Calculated properties

According to r²SCAN+rVV10 and r²SCAN, Ag2HgI4 [I-4] has a stiffness coefficient c11 of 24.5 GPa, a stiffness coefficient c12 of 19.1 GPa, a stiffness coefficient c13 of 17.4 GPa, a stiffness coefficient c33 of 22.5 GPa, a stiffness coefficient c44 of 7.4 GPa and a stiffness coefficient c66 of 9.0 GPa. At the r2SCAN level, MgZnS2 [Pmn21] shows a stiffness coefficient c44 of 23.6 GPa, a stiffness coefficient c55 of 24.1 GPa and a stiffness coefficient c66 of 24.2 GPa. At the r2SCAN level, ordered LiTa0.75Nb0.25O3 [R3] shows a stiffness coefficient c15 of 0.3 GPa. According to r2SCAN, Cu2GaBS4 [I-4] has a stiffness coefficient c16 of -1.0 GPa. At the r²SCAN and HSE06 level, MnI2O6 [P21] shows a stiffness coefficient c44 of 25.3 GPa, a stiffness coefficient c55 of 29.6 GPa, a stiffness coefficient c66 of 17.2 GPa, a stiffness coefficient c15 of 0.9 GPa, a stiffness coefficient c25 of 0.2 GPa and a stiffness coefficient c35 of -1.3 GPa. According to r²SCAN+U and HSE06, TiAlFeO5 [Cmc21] has a stiffness coefficient c44 of 76.6 GPa, a stiffness coefficient c55 of 113 GPa and a stiffness coefficient c66 of 59.9 GPa. According to r2SCAN, PbK2O3 [Cmc21] has a stiffness coefficient c11 of 78.4 GPa, a stiffness coefficient c12 of 32.7 GPa, a stiffness coefficient c13 of 15.2 GPa, a stiffness coefficient c22 of 55.0 GPa, a stiffness coefficient c23 of 30.7 GPa and a stiffness coefficient c33 of 125 GPa. At the r²SCAN+U+rVV10 and HSE06 level, N2H8VOF4 [Pna21] shows a stiffness coefficient c11 of 50.8 GPa, a stiffness coefficient c12 of 29.1 GPa, a stiffness coefficient c13 of 21.8 GPa, a stiffness coefficient c22 of 63.8 GPa, a stiffness coefficient c23 of 29.6 GPa and a stiffness coefficient c33 of 69.2 GPa. At the r²SCAN and PBEsol+U level, Ca6Co(CN2)2N3 [P21212] shows a stiffness coefficient c44 of 13.3 GPa, a stiffness coefficient c55 of 39.5 GPa and a stiffness coefficient c66 of 41.4 GPa. At the r2SCAN level, Ga2PbO4 [Ama2] shows a stiffness coefficient c11 of 113 GPa, a stiffness coefficient c12 of 41.7 GPa, a stiffness coefficient c13 of 37.6 GPa, a stiffness coefficient c22 of 105 GPa, a stiffness coefficient c23 of 43.6 GPa and a stiffness coefficient c33 of 142 GPa. At the r2SCAN level, LuYO4 [Cm] shows a stiffness coefficient c46 of 9.0 GPa. At the r2SCAN level, TiZr2Pb3O9 [Cm] shows a stiffness coefficient c44 of 69.3 GPa, a stiffness coefficient c55 of 67.9 GPa, a stiffness coefficient c66 of 24.8 GPa, a stiffness coefficient c15 of 1.5 GPa, a stiffness coefficient c25 of 9.3 GPa and a stiffness coefficient c35 of 20.0 GPa. At the r²SCAN+rVV10 and r²SCAN level, Sb2O5C [Cm] shows a stiffness coefficient c44 of 14.8 GPa, a stiffness coefficient c55 of 20.1 GPa, a stiffness coefficient c66 of 27.8 GPa, a stiffness coefficient c15 of 2.6 GPa, a stiffness coefficient c25 of -2.3 GPa and a stiffness coefficient c35 of 11.4 GPa. At the r2SCAN level, orthorhombic ZnSiN2 shows a stiffness coefficient c11 of 394 GPa, a stiffness coefficient c12 of 146 GPa, a stiffness coefficient c13 of 95.4 GPa, a stiffness coefficient c22 of 374 GPa, a stiffness coefficient c23 of 115 GPa and a stiffness coefficient c33 of 453 GPa. At the r2SCAN level, HfSrGe2O7 [C2] shows a stiffness coefficient c11 of 239 GPa, a stiffness coefficient c12 of 77.1 GPa, a stiffness coefficient c13 of 99.4 GPa, a stiffness coefficient c22 of 157 GPa, a stiffness coefficient c23 of 109 GPa and a stiffness coefficient c33 of 196 GPa. According to r²SCAN and HSE06, RuY3O7 [C2221] has a stiffness coefficient c11 of 170 GPa, a stiffness coefficient c12 of 79.3 GPa, a stiffness coefficient c13 of 113 GPa, a stiffness coefficient c22 of 287 GPa, a stiffness coefficient c23 of 120 GPa and a stiffness coefficient c33 of 320 GPa.